Simulation summary

Formula	Case	Method	Remark	Result
the reaction Al(N(CH3)2)3Cl* → Al(N(CH3)2)3* + Cl* on Al-terminated D023-ZrAl3(110)	-	r2SCAN+rVV10//rev-vdW-DF2	the same calculation in rev-vdW-DF2 missed its lab check	activation barrier from the adsorbed reactant 0.77 eV
the reaction N2O* → NO* + N* on Mo(110) precovered with 2.3 acac per nm²	1.75 nm² cell, acac: acetylacetonate	r2SCAN+rVV10//rev-vdW-DF2	the same calculation in rev-vdW-DF2 missed its lab check on clean surfaces' barriers; the layer rearranges into a higher form than its reference, and a lower one may exist; an adsorbed state may be short-lived; it may split as it lands; the layer has a lower arrangement that the search missed; the barrier may be too high, as the path starts above the reactants' lowest state	activation barrier from the adsorbed reactant 0.85 eV
Ir(acac)(CO)2* = Ir(CO)2* + acac* on Ir(111) (O precoverage 5.0 nm⁻²)	1.61 nm² cell, acac: acetylacetonate	RPBE//rev-vdW-DF2	only an estimate, as no saddle converged	activation barrier from the adsorbed reactant 1.16 eV; energy of the transition state relative to the gas-phase reactant 0.86 eV; energy of the transition state less that on the clean surface, both relative to the gas 0.35 eV
the reaction CHCHCCHCHC* → CHCHCCH* + CHC* on Rh(100)	-	RPBE//rev-vdW-DF2	-	activation barrier from the adsorbed reactant 1.14 eV
Al(CH3)3* → Al(CH3)2* + CH3* on Ru(10-15) with 7.4 CH3/nm² preadsorbed	periodic surface cell of 1.35 square nanometres	RPBE//rev-vdW-DF2	a bond is so stretched that an adsorbate may be little more than its pieces; the layer rearranges into a higher form than its reference, and a lower one may exist; an adsorbed state may be short-lived; the reactant is unbound in this method, so this means little	activation barrier from the adsorbed reactant 0.09 eV
the reaction Al(CH3)F* → Al(CH3)* + F* on Al/Ru-terminated RuAl(110)	-	r2SCAN+rVV10//rev-vdW-DF2	the same calculation in rev-vdW-DF2 missed its lab check; the slab's lower magnetic state isn't used; the top lies below the separated reactants or products	activation barrier from the adsorbed reactant 0.50 eV
reaction Mo((CH3)3CN)2(N(CH3)2)2* → Mo((CH3)3CN)(N(CH3)2)2* + (CH3)3CN* on Si-terminated tetragonal MoSi2(112) precovered with 4.8 H per nm²	periodic surface cell of 1.65 square nanometres	optB88-vdW//rev-vdW-DF2	the same calculation in rev-vdW-DF2 missed its lab check on clean surfaces' barriers	activation barrier from the adsorbed reactant 1.66 eV; energy of the transition state relative to the gas-phase reactant -1.33 eV
dissociation of Ni(CH3CH(CH2)NCHCHNCH(CH3)CH3)* into Ni* and CH3CH(CH2)NCHCHNCH(CH3)CH3* on Al-terminated NiAl(100)	-	r2SCAN+rVV10//rev-vdW-DF2	the same calculation in rev-vdW-DF2 missed its lab check	activation barrier from the adsorbed reactant 1.18 eV
reaction Cu(acac)* → Cu(CH3C(O)CHC(CH2)O)* + H* on Al/Cu-terminated θ-CuAl2(101)	acac: acetylacetonate	RPBE//rev-vdW-DF2	-	activation barrier from the adsorbed reactant 1.57 eV
the reaction CH3CH(CH3)NH2* → CH3CH(CH3)NH* + H* on Ni/Si-terminated NiSi(010) (axes b < a < c)	-	optB88-vdW//rev-vdW-DF2	the same calculation in rev-vdW-DF2 missed its lab check	activation barrier from the adsorbed reactant 0.67 eV; energy of the transition state relative to the gas-phase reactant -0.89 eV
surface dissociation step Hf(NH)F2* + * → Hf(NH)F* + F* on Hf/N-terminated HfN(100)	-	optB88-vdW//rev-vdW-DF2	the same calculation in rev-vdW-DF2 missed its lab check	activation barrier from the adsorbed reactant 0.85 eV
reaction Al(Me-amd)(CH3)* → Al(Me-amd)* + CH3* on Al/Cu-terminated η2-CuAl(001) (axes b < c < a)	Me-amd: N,N'-dimethylacetamidinate	rev-vdW-DF2	this method missed its lab check	activation barrier from the adsorbed reactant 1.73 eV